First-principles data

| crystal | symmetry | case | functional | remark | result |
|---|---|---|---|---|---|
| Al-terminated Ni$_{2}$Al$_{3}$(10-11) with an adlayer of I atoms | - | 1.21 nm² cell | harmonic free energies on optB88-vdW//rev-vdW-DF2 | not checked against measurements; rough, and ignores reactions; a lower bound, as no denser layer was counted | equilibrium areal density of the adsorbate at 200 °C and an I2 pressure of 10 Pa 7.4 per nm²; equilibrium areal density of the adsorbate at 300 °C and an I2 pressure of 10 Pa 7.4 per nm²; equilibrium areal density of the adsorbate at 400 °C and an I2 pressure of 10 Pa 7.4 per nm² |
| gaseous SnMe3(CF3) | - | name: trimethyl(trifluoromethyl)tin | r²SCAN-D4//ωB97X-D3(BJ) | not checked against measurements; the ion is at best metastable; a dipole-bound anion wouldn't show in this basis | EA (adiabatic) 0.07 eV |
| the gas-phase dissociation GaMe3(PH3)⁺ → GaMe3 + PH3⁺ | - | - | ωB97M-V//ωB97X-D3(BJ) | not checked against measurements | dissociation energy at 0 K 2.11 eV |
| monoclinic HfO$_{2}$ | P2$_{1}$/c, #14 | C at the O position complexed with a vacancy on the O sublattice, charge +1, spin 1/2, on the O site with 4 Hf at a mean 2.20 Å and the O site with 3 Hf at a mean 2.08 Å, about C1 symmetry, nucleus: O with 3 Hf at 2.01 to 2.17 Å, 3.03 Å from the atom with the most spin | HSE06 hybrid DFT | this charge is never the stable one | smallest-magnitude principal value of the ¹⁷O hyperfine tensor -0.69 MHz; oxygen-17 hyperfine interaction tensor eigenvalue with the middle absolute value -0.82 MHz; oxygen-17 hyperfine interaction tensor eigenvalue farthest from zero -11.5 MHz; core spin-polarisation contribution to A$_{iso}$(¹⁷O) 2.90 MHz |
| reaction CH4* → CH3* + H* on Al-terminated θ-CuAl2(001) precovered with 4.1 CH3 per nm² | - | 1.46 nm² cell | r²SCAN+rVV10//rev-vdW-DF2 | the same calculation in rev-vdW-DF2 missed its lab check on clean surfaces' barriers; the surface itself rearranges | E$_{a}$ from the adsorbed reactant 1.71 eV; reverse barrier height, E$_{b}$,rev, from products at infinite separation on the surface 1.58 eV; apparent activation barrier, referenced to the gas-phase reactant 1.27 eV; difference in gas-referenced transition-state energy between the covered and clean surfaces (covered − clean) 0.01 eV |
| neon–sulfur neutral-atom pair in isolation | - | lowest electronic state found, spin-unrestricted | scalar-relativistic r²SCAN | - | expectation value of the S² operator with the atoms 0.8 Å apart 0.00; expectation value of the S² operator with the atoms 0.9 Å apart 0.00; expectation value of the S² operator with the atoms 1 Å apart 0.00; expectation value of the S² operator with the atoms 1.1 Å apart 0.00; expectation value of the S² operator with the atoms 1.2 Å apart 0.00; expectation value of the S² operator with the atoms 1.3 Å apart 0.00 |
| one Ni atom on suspended graphene with a tetravacancy of one C and its three nearest neighbours, mono-H-terminated at all 6 rim atoms | - | - | RPBE on r²SCAN+rVV10 geometries | not checked against measurements; leaving the opening costs more | energy barrier for passing through the monolayer from the landing site 0.57 eV |
| cubic HfN | Fm-3m, #225 | Co diffusion via vacancies, on N's site, paired with a vacancy of N | RPBE on r²SCAN geometries | not checked against measurements | impurity–vacancy binding energy (positive if attractive) 0.07 eV |
| In-Ga-Zn oxide (amorphous, 2:1:1 metal atomic ratio) | - | Ga atom (bonded to 4 O; 3.41 Å from the defect) at an O vacancy (charge 0; the missing O was bonded to 2 In and 2 Zn; nearest metals Zn at 1.6 Å, Zn at 1.9 Å, In at 2.1 Å, In at 2.5 Å and Ga at 3.4 Å) | HSE06 on r²SCAN geometries | such values missed their lab check; a learned potential made the glass | nuclear quadrupole coupling constant C_Q of ⁷¹Ga -16.5 MHz |
| β-phase Ga$_{2}$O$_{3}$(010) surface after hydroxylation, with areal densities of 5.8 nm⁻² for terminal OH and 5.8 nm⁻² for bridging OH | - | reaction O-H* + Zr(NMe2)4 → O-Zr(NMe2)3* + HNMe2 (first ligand exchange), 1.37 nm² cell | HSE06-D3(BJ)//r²SCAN+rVV10 | not checked against measurements; other bonds change too | reaction energy ΔE, separated reactants → separated products -1.71 eV; pre-desorption reaction energy, from separated reactants to adsorbed products -2.57 eV; energy of desorption of the gaseous product 0.86 eV |
| amorphous In-Ga oxide (In:Ga = 1:5) | - | In atom (neighbours O at 2.09, 2.13, 2.16 and 2.20 Å; nearest metal Ga at 3.25 Å; 1.96 Å from the defect) with the most spin in its sphere at an O vacancy (charge +1; the missing O was bonded to 1 In and 2 Ga; nearest metals Ga at 1.8 Å, In at 2.0 Å, Ga at 2.5 Å, Ga at 3.4 Å and Ga at 3.5 Å) | r2SCAN meta-GGA | not checked against measurements; a learned potential made the glass; this method's Ga and In couplings were 30 to 70% too small in two measured radicals; the isotropic part lacks core polarization | ¹¹⁵In hyperfine tensor average (A$_{xx}$ + A$_{yy}$ + A$_{zz}$)/3 3815 MHz; principal value of A(¹¹⁵In) with the smallest magnitude 3749 MHz; second-strongest principal hyperfine coupling to the indium-115 nucleus 3754 MHz; ¹¹⁵In hyperfine coupling tensor principal component (largest in magnitude) 3941 MHz |
| gas-phase dissociative electron attachment e⁻ + FeCp(CO)2 → Fe(CO)2⁻ + Cp | - | - | B2GP-PLYP-D3(BJ)//ωB97X-D3(BJ) | not checked against measurements; the double hybrid and the other functionals disagree; spin-contaminated; a ground state's spin is unsure | thermodynamic threshold (T = 0 K) 3.84 eV |
| InGaZnO$_{4}$ in a low-density amorphous state at 5.53 g/cm³ | - | Ga atom (bonded to 4 O; 3.14 Å from the defect) at interstitial H (charge -1; as H on metal; nearest metals Ga at 1.6 Å, Zn at 1.7 Å, Ga at 3.1 Å, Ga at 3.1 Å and Ga at 3.1 Å) | r2SCAN meta-GGA | not checked against measurements; a learned potential made the glass; usually not the lowest form at this charge; without the cell's charged background, about 0.2 eV higher per unit of positive charge; with the core hole its sign may differ | initial-state ΔBE(Ga 1s) vs. the Ga mean in the defect-free film 0.07 eV; initial-state contribution to the Ga 1s binding energy shift, referenced to the same atom with no defect present -0.04 eV |
| porous methylated silica glass (SiCOH) containing two CH3 groups per three Si (modeled by Si$_{27}$C$_{18}$O$_{45}$H$_{54}$) | - | reaction Si-CH3 + NH3 → Si-NH2 + CH4 of one molecule with one Si-CH3 bond, at one 1.84 Å bond picked as typical, with the attacked Si bonded to 3 O and 1 C, and the leaving C to 3 H and 1 Si at angles of 109°, 111° and 112° to the bond, in the product | r²SCAN+rVV10 | the glass is a bond-switching model | Bader charge on the attacked Si atom 3.23 e; Bader charge on the N atom of the molecule -1.62 e |
| methylated amorphous SiO$_{2}$ with 2.8 Si-CH$_{3}$/nm² and 1.4 OH/nm² (model of SiOCH) | - | MoO2Cl2 adsorbed on a full inhibitor layer of bis(dimethylamino)dimethylsilane (bound by SiMe2(NMe2)2 + H* → SiC4H12N* + C2H7N; 0.7 per nm²), 1.45 nm² cell | HSE06-D3(BJ)//r²SCAN+rVV10 | not checked against measurements; one patch of a glass that a learned potential made; the slab may have a lower form | ΔE$_{ads}$ for the molecularly adsorbed state (negative = stable) -0.68 eV |
| surface reaction Ti(NH)I$_{4}$(ads) + H(ads) → Ti(NH)I$_{3}$(ads) + HI(ads) on N/Ti-terminated TiN(100) | - | - | harmonic transition-state theory on rev-vdW-DF2 | this method missed its lab check on barriers; the barrier may be too low, as DFT didn't follow the whole path | lg(k$_{f}$/s⁻¹) at 200 °C, site-normalised, unit coverages 0.7; lg(k$_{f}$/s⁻¹) at 300 °C, site-normalised, unit coverages 2.9; lg(k$_{f}$/s⁻¹) at 400 °C, site-normalised, unit coverages 4.4; log10(k$_{rev}$/s⁻¹) at 300 °C, per site at unit coverages 3.5 |
| gaseous RuI3 | - | name: ruthenium triiodide | binary-encounter-Bethe (BEB) theory on Hartree-Fock orbitals with an ωB97M-V threshold | not checked against measurements; Hartree-Fock's electronic state may differ from DFT's | σ$_{max}$ (total electron-impact ionization) 19.1 Å²; electron energy E$_{max}$ at peak ionization cross section 58 eV |
| tetragonal (P42/nmc) ZrO2 with Ge on 6.25% of the cation sites | - | clamped to the polar phase's (001) plane at 0% biaxial strain, in its own lowest orientation, one quasi-random Zr30Ge2O64 cell | r2SCAN meta-GGA | not checked against measurements; the tetragonal cell has distorted in this method | pseudocubic short-axis length 5.053 angstrom; middle pseudocubic lattice parameter 5.085 angstrom; pseudocubic long-axis length 5.318 angstrom |
| gaseous ZrCl2(OH)2 | - | name: dichlorodihydroxozirconium | B2GP-PLYP-D3(BJ)//ωB97X-D3(BJ) | not checked against measurements | IP_vert 11.20 eV; adiabatic ionisation potential (AIP) 10.53 eV; EA (adiabatic) 0.43 eV; anion VDE 1.61 eV |
| amorphous In-Ga-Zn oxide (In:Ga:Zn = 4:1:1) | - | H atom (neighbours Zn at 1.74 Å (which has 4 O), In at 2.08 Å (5 O), In at 2.09 Å (5 O); nearest O at 2.58 and 2.72 Å) at an O vacancy holding one H (charge 0; as H on metal; the missing O was bonded to 3 In and 1 Zn; nearest metals Zn at 1.6 Å, In at 2.1 Å, In at 2.2 Å, In at 3.6 Å and In at 3.6 Å) | r2SCAN meta-GGA | not checked against measurements; a learned potential made the glass; this form is never the stable one in HSE06 | ¹H Fermi contact hyperfine coupling 8.7 MHz; principal hyperfine parameter A$_{ii}$ of ¹H (smallest in magnitude) 8.0 MHz; principal hyperfine parameter A$_{ii}$ of ¹H (second largest in magnitude) 8.2 MHz; ¹H hyperfine coupling tensor principal component (largest in magnitude) 10.0 MHz |
| β-Si3N4(0001) with 6.0 NH2 and 6.0 NH per nm² | - | surface Si atom (bonded to 3 N, and to O of the adsorbate; 1.4 Å below the adsorbate-free surface's top heavy atom) beside reacted butanal (turned into C4H10NO (with NH2 from the slab, on Si)), coverage 0.67 per nm² | r²SCAN+rVV10 | other products may be lower | minimum Si–N bond length 1.71 angstrom; longest Si–N bond length 1.72 angstrom; length of the Si-O bond to the adsorbed species 1.66 angstrom |
| bare RuAl(110) | - | C atom (bonded to O and Mo; one of 3 alike) of intact adsorbed Mo(CO)6, coverage 1.00 per nm² | r²SCAN ΔSCF on r²SCAN+rVV10 geometries | its lab check passed, but had no case like this; at best metastable, as a reacted form is lower | Fermi-referenced C 1s XPS binding energy calibrated to a single measured peak 285.90 eV |
| BH* on Ru(10-15) | - | - | RPBE//rev-vdW-DF2 | the same calculation in rev-vdW-DF2 missed its lab check | formation energy referenced to gas-phase BH$_{3}$ and H$_{2}$ -1.87 eV |
| first transition state in the aqueous cleavage of the Si-O bond of Si(OH)3-OSiH3 (a cluster model of SiO2) by acetic acid | - | 3 further explicit waters, etchant at 1 mol/L, associative path; at this point: Si-O forms | ωB97M-V/SMD//B3LYP-D4 | - | Wiberg bond index of the Si–O bond to the leaving group 0.60; central Si atomic charge (IAO) 1.88 e; partial charge on the leaving oxygen from intrinsic atomic orbital analysis -1.00 e; Si-O WBO (bond being formed) 0.24 |
| homonuclear pair of neutral antimony atoms in isolation | - | lowest electronic state found | scalar-relativistic r²SCAN | - | energy separation of the two lowest-lying electronic configurations found at an internuclear distance of 0.6 Å 0.33 eV; energy separation of the two lowest-lying electronic configurations found at an internuclear distance of 0.7 Å 0.58 eV; energy separation of the two lowest-lying electronic configurations found at an internuclear distance of 0.8 Å 0.26 eV; energy separation of the two lowest-lying electronic configurations found at an internuclear distance of 0.9 Å 0.53 eV |
| 180° domain wall on (100) in polar orthorhombic (Pca21) ZrO$_{2}$ | - | with the tetragonal pattern reversed and the polar layers in register, strained across the polar axis by -3% along a and 0% along b | HSE06 on r²SCAN+rVV10 geometries | not checked against measurements | wall energy 218.7 mJ/m²; barrier for the whole wall to move one step with oxygen crossing the cation plane 33.2 mJ/m² |
| gaseous NbOCl3⁻ | - | doublet, anion of: trichlorooxoniobium | ωB97X-D3(BJ) | - | Hirshfeld atomic charge of Nb 0.58 e; Hirshfeld atomic charge of O -0.46 e; minimum Hirshfeld charge on a single Cl atom -0.38 e; most positive chlorine Hirshfeld atomic charge -0.35 e; net Hirshfeld spin population at the Nb site 0.83; net Hirshfeld spin population at the O site -0.02 |
| slab of Pca2_1 Hf$_{0.5}$Zr$_{0.5}$O$_{2}$(001) in contact on both sides with the (001) surface of short-circuited iridium electrodes | - | 8 cation planes thick, ordered alloy, fcc Ir strained to fit the film, abrupt single-domain model, polarization counted from cubic fluorite, at the interface that the polarization points away from | r²SCAN+rVV10 | not checked against measurements; the electrode is strained by up to 7.4%; an electrode reconstructed | N$_{contacts}$/A for O(film)–Ir(electrode) 11.4 per nm²; shortest contact distance between film O and electrode Ir atoms 1.96 angstrom; average O–Ir contact length (O in the film, Ir in the electrode) 2.05 angstrom; N$_{contacts}$/A for Zr(film)–Ir(electrode) 7.6 per nm²; shortest contact distance between film Zr and electrode Ir atoms 2.99 angstrom; average Zr–Ir contact length (Zr in the film, Ir in the electrode) 3.19 angstrom |
| reaction CH$_{3}$O(a) → HCHO(a) + H(a) on RhSi(011) in the MnP structure with Si termination (axes b < a < c) | - | - | rev-vdW-DF2 | this method missed its lab check | E$_{a}$ from the adsorbed reactant 1.21 eV |
| initially clean Si(100)-p(2×2) (asymmetric dimers) with 13.5 Cl/nm² added | - | recoil ejection of Cl from the surface, kick along the outward normal to the Cl atom, which has 1 Cl-Si bond to the surface and is outermost, 1.18 nm² cell at 0 K | PBEsol on r²SCAN geometries | the same calculation in r2SCAN missed its lab check on differences between elements' cohesive energies | energy to remove a neutral Cl atom to infinity without relaxation 4.61 eV |
| gaseous Rh(OAc)2⁺ | - | singlet, cation of: bis(acetato)rhodium | PBE0-D3(BJ)//ωB97X-D3(BJ) | a ground state's spin is unsure | S–T gap E$_{triplet}$ − E$_{singlet}$ (without ZPVE) -0.11 eV |
| gaseous AlMe(dmae)⁺ | - | singlet, cation of: (2-dimethylaminoethoxo)(methyl)aluminium | ωB97X-D3(BJ) | - | vibrational zero-point energy 5.008 eV |